{"formula": "zirconium germanide (Zr2Ge)", "case": "film, in (101) orientation,, ~10 Å thick", "xc": "HSE12s", "calculated band gap [eV]": 0.00}
{"formula": "Au5Cu4", "case": "(001) film, about 7 Å thick", "xc": "HSE06 hybrid DFT", "calculated band gap [eV]": 0.00}
{"formula": "AuSnSbTe3", "sg": "P2_1/m, #11", "xc": "HSE06 hybrid DFT", "calculated band gap [eV]": 0.59}
{"formula": "BaSrRhO3", "sg": "C2/m", "xc": "HSE06 hybrid DFT", "calculated band gap [eV]": 0.00}
{"formula": "In2Ga2Al2N3AsP2", "sg": "P1, #1", "xc": "r2SCAN meta-GGA", "calculated band gap [eV]": 0.00}
{"formula": "ScTi4In5", "sg": "P4/mmm", "case": "(101) surface, 11.9 Å film", "xc": "r2SCAN meta-GGA", "remark": "doubtful", "calculated band gap [eV]": 0.00}
{"formula": "cesium cerium chloride (Cs2CeCl6)", "sg": "P-3m1, #164", "case": "(0001) face, film 12.0 angstroms in thickness", "xc": "HSE06 hybrid DFT", "calculated band gap [eV]": 3.46}
{"formula": "intermetallic CaPtAl(100)", "sg": "Pnma, #62", "case": "film 14.2 angstroms in thickness", "xc": "r²SCAN+D3(BJ)-ATM+SOC", "calculated band gap [eV]": 0.00}
{"formula": "magnesium lead sulfide (MgPb2S3)", "sg": "Immm, #71", "case": "(010) face, film 11.5 angstroms in thickness", "xc": "r²SCAN+rVV10", "calculated band gap [eV]": 1.29}
{"formula": "intermetallic MgScCu2", "sg": "Fm-3m, #225", "xc": "HSEsol", "calculated band gap [eV]": 0.00}
{"formula": "Ba2SrSi3O9", "sg": "R-3m, #166", "xc": "PBEsol+D3", "calculated band gap [eV]": 3.79}
{"formula": "ordered Sc0.4In0.6N(11-20)", "sg": "R3m, #160", "case": "film 3.5 angstroms in thickness", "xc": "HISS", "calculated band gap [eV]": 2.64}
{"formula": "intermetallic Ta5Ru6Pt(010)", "sg": "Immm, #71", "case": "film 10.2 angstroms in thickness", "xc": "HSE12s", "calculated band gap [eV]": 0.00}
{"formula": "tantalum aluminum nitride (TaAlN2)", "sg": "P3m1, #156", "case": "(11-20) face, film 4.7 angstroms in thickness", "xc": "HSE06 hybrid DFT", "remark": "doubtful", "calculated band gap [eV]": 0.58}
{"formula": "intermetallic YAl(110)", "sg": "Pm-3m, #221", "case": "film 12.6 angstroms in thickness", "xc": "vdW-DF3-opt1", "calculated band gap [eV]": 0.00}
{"formula": "tungsten molybdenum chromium carbide (WMoCrC3)", "sg": "P3m1, #156", "case": "(11-20) face, film 8.5 angstroms in thickness", "xc": "GGA-PBEsol", "calculated band gap [eV]": 0.00}
{"formula": "K2ZnF4", "sg": "I4/mmm", "case": "(001) surface, 13.0 Å film", "xc": "HISS", "calculated band gap [eV]": 7.23}
{"formula": "ZrSnSe4", "sg": "Cmc21", "case": "sheet, 1 layer", "xc": "GW (G₀W₀@r²SCAN)", "calculated band gap [eV]": 2.05}
{"formula": "InGaAsSb", "sg": "P3m1", "case": "(11-20) surface, 6.5 Å film", "xc": "optB88-vdW", "calculated band gap [eV]": 0.69}
{"formula": "MgScHfFe", "sg": "P4mm", "xc": "DFT-LDA", "calculated band gap [eV]": 0.00}
{"formula": "scheelite EuVO4", "xc": "HSE06 hybrid DFT", "calculated band gap [eV]": 3.09}
{"formula": "InAlGa3Sb5", "sg": "Cm", "xc": "r²SCANh", "calculated band gap [eV]": 0.90}
{"formula": "Hf2ZrCo3", "sg": "P4/mmm", "case": "(110) surface, 6.6 Å film", "xc": "HSE12s", "calculated band gap [eV]": 0.00}
{"formula": "SrScAgSSe2", "sg": "Cmcm", "xc": "HISS", "calculated band gap [eV]": 2.34}
{"formula": "intermetallic Fe3Pt2Pd", "case": "film, in (101) orientation,, ~10 Å thick ({301} of the parent tetragonal lattice)", "xc": "DFT-LDA", "calculated band gap [eV]": 0.00}
{"formula": "MgCo4Ga3", "sg": "R-3m", "case": "(11-20) surface, 10.1 Å film", "xc": "HISS", "calculated band gap [eV]": 0.00}
{"formula": "ZrTi3Ni4In2Sb2", "sg": "C2, #5", "xc": "r2SCAN meta-GGA", "calculated band gap [eV]": 0.53}
{"formula": "intermetallic Zr4FeCu3(110)", "sg": "P4/mmm, #123", "case": "film 11.3 angstroms in thickness", "xc": "HSE03", "calculated band gap [eV]": 0.00}
{"formula": "CaCO3(001)", "sg": "P-1, #2", "case": "film 6.2 angstroms in thickness", "xc": "r²SCAN+rVV10", "remark": "doubtful", "calculated band gap [eV]": 5.19}
{"formula": "intermetallic TiTa4W5(110)", "sg": "P4/mmm, #123", "case": "film 6.8 angstroms in thickness", "xc": "HSE06 hybrid DFT", "calculated band gap [eV]": 0.00}
{"formula": "Pt2NiAgAl6", "sg": "P3m1", "case": "(11-20) surface, 8.4 Å film", "xc": "SOGGA", "calculated band gap [eV]": 0.00}
{"formula": "intermetallic Pd2In(010)", "sg": "Pnma, #62", "case": "film 4.2 angstroms in thickness", "xc": "HSE06 hybrid DFT", "calculated band gap [eV]": 0.00}